Simulation summary

formula; symmetry; method; remark; result
Mg2CuInSe4; Cm; r²SCAN+rVV10; doubtful: the gap is so narrow that the bands may be inverted; hole eff. mass (directional harmonic avg.) 0.297 mₑ
BeCdSn2P4; I-4; LMBJ; -; hole eff. mass (directional harmonic avg.) 0.267 mₑ
MgGa2S4; P-42m; PBEsol+D3; doubtful; hole eff. mass (directional harmonic avg.) 1.000 mₑ
Ga2AlAs3; C222; DFT (PBEsol); -; "hole eff. mass (directional harmonic avg.) 0.128 mₑ; Voigt–Reuss–Hill shear modulus 41.80 GPa; Hill Young's modulus E_H 104.7 GPa; ν (Hill average) 0.252; Vickers hardness (empirical model) 6.312 GPa"